First-principles data

PBEsol predicts that the band of the Mo-N stretch of N bonded to two C and Mo (3 modes per cell) at the reacting site after the step O-H* + Mo(NMe2)4 → O-Mo(NMe2)3* + HNMe2 on Q³ α-cristobalite SiO2(101) surface (4.9 SiOH nm⁻²) (in-plane cell area of 1.6 nm²) (remark: not checked against measurements; the product may have lower forms; less sure, as it couples to atoms that were held) has a per-cell infrared absorption intensity for light polarized normal to the surface of 14 km/mol.
r²SCAN gives an O atom (bonded to 3 Ga; 3.15 Å from the defect) at an O vacancy holding one H (charge +1; as H on metal; the missing O was bonded to 3 Ga; nearest metals Ga at 1.9 Å, Ga at 2.2 Å, Ga at 2.6 Å, Ga at 2.7 Å and Ga at 2.9 Å) in glassy Ga2O3 (remark: such values missed their lab check; a learned potential made the glass) a C_Q(¹⁷O) of 5.16 MHz and a ηQ of 0.57.
r2SCAN on r2SCAN+rVV10 geometries gives intact adsorbed BH3 on hydroxylated monoclinic HfO2(-111), with 2.3 terminal OH and 2.3 bridging OH per nm² (coverage 0.76 per nm²) a change in the vacuum energy level from the adsorbate-free to the adsorbate-covered surface of 0.21 eV.
binary-encounter-Bethe (BEB) theory on Hartree-Fock orbitals with an ωB97M-V threshold predicts that gaseous La(allyl)3 (name: tris(allyl)lanthanum) (remark: not checked against measurements) has a total EI cross section (50 eV) of 27.1 Å², a total EI cross section (70 eV) of 28.2 Å², a total EI cross section (100 eV) of 27.1 Å², a total EI cross section (200 eV) of 21.1 Å², a total EI cross section (500 eV) of 12.2 Å² and a total EI cross section (1000 eV) of 7.36 Å².
HSE06-D3(BJ)//r2SCAN+rVV10 predicts that the etch step *Mg + *OH + HF(g) + NH3(g) → *Mg-F + H2O(g) + NH3(g) (HF turning OH into H2O, with NH3 as the proton's relay) on hydroxylated MgO(111), 13.1 bridging OH/nm² (simulation cell of 0.91 nm²) (remark: not checked against measurements) has a total adsorption energy of the two co-adsorbed reactants (negative for exothermic adsorption) of -1.19 eV and a reaction energy ΔE at the most favourable site found (isolated reactants to isolated products) of -0.87 eV.
HSE06 ΔSCF on r2SCAN+rVV10 geometries predicts that a C atom (in C6H14O3V; bonded to H, O and 2 C; one of 2 alike) of the adsorbed product of the step O-H* + VO(OiPr)3 → O-VO(OiPr)2* + iPrOH on α-Al2O3 (0001) (hydroxylated, bridging OH: 15.3 nm⁻²) (adsorbed at a surface density of 0.73 × 10¹⁴ per cm²) (remark: its lab check passed, but had no case like this; the product may have lower forms) has a BE(C 1s) relative to E_vac of the surface prior to adsorption (single-line experimental calibration) of 291.28 eV.
rev-vdW-DF2 gives the band of the symmetric N-H stretch of weakly hydrogen-bonded NH2 bonded to Si (one mode per cell) at the reacting site after the step N-H* + N-Hf(NH2)3* → (N)2Hf(NH2)2* + NH3 (earlier: HfCl4 binds at N-H and loses Cl as HCl, then NH3 replaces the grafted group's Cl with NH2, releasing HCl (three times)) on β-Si3N4(0001) with surface densities of 6.0 nm⁻² for NH2 and 6.0 nm⁻² for NH (in-plane cell area of 1.5 nm²) (remark: not checked against measurements; the product may have lower forms) a per-cell infrared absorption intensity for light polarized normal to the surface of 0.9 km/mol.
RPBE//rev-vdW-DF2 gives the reaction CH2CC* → CHCC* + H* on Hf/N-terminated HfN(100) an activation barrier relative to the adsorbed reactant of 1.44 eV.
harmonic transition-state theory on RPBE//rev-vdW-DF2 gives Ir(CH2CHCH2)(CO)3* + O* → Ir(CO)3* + CH2CH(CH2)O* on Ir(111) predosed to 7.4 O per nm² (in-plane cell area 1.61 nm²) (remark: a ligand is bound by another atom than usual; an adsorbed state may be short-lived; the barrier may be far too high, as the path may not begin at the reactant's lowest pose; a lower path, on which other bonds change too, may exist; the barrier may be too low, as DFT didn't follow the whole path; a lower path may have been missed; may be too fast, as any rise to the separated fragments isn't counted) a log10 of the forward reaction rate per site in s⁻¹ at unit coverages and 200 °C of -16.6, a log10 of the forward reaction rate per site in s⁻¹ at unit coverages and 300 °C of -11.2 and a log10 of the forward reaction rate per site in s⁻¹ at unit coverages and 400 °C of -7.3.
r2SCAN on r2SCAN+rVV10 geometries predicts that the adsorbed product of the step O-H* + GaMe3 → O-GaMe2* + CH4 on OH/H-terminated Si(100)-(2×1) (one of each per dimer, all OH on the same side of the dimer row) (adsorbed at a surface density of 0.85 × 10¹⁴ per cm²) (remark: the surface is metastable, as it has a lower form; the product may have lower forms) has a change in the vacuum energy level from the adsorbate-free to the adsorbate-covered surface of -0.06 eV.
RPBE gives a single adatom of Co on the Rh(111) substrate capped with one pseudomorphic Ir layer (remark: not checked against measurements; the added element's arrangement is assumed) a surface migration energy by the hopping mechanism, easiest direction of 0.194 eV.
HISS gives an As vacancy with added H near the interface of Al2O3 on As-terminated GaAs(001) (0.7 Å into the GaAs from interface 1, the upper As-terminated (001) face of GaAs against Al2O3) (remark: one site in one model; one charge is only metastable; its depth differs with its charge; the same calculation in HSE06 missed its lab check) a thermodynamic charge-state transition energy (+2/0) from the valence band top of GaAs of -0.07 eV and a thermodynamic charge-state transition energy (+1/0) from the valence band top of GaAs of -0.98 eV.